Calculated properties

Hf2PtS3Se3 (Cm, #8) was studied in r2SCAN+rVV10, where its volume per atom equals 22 Å³ per atom.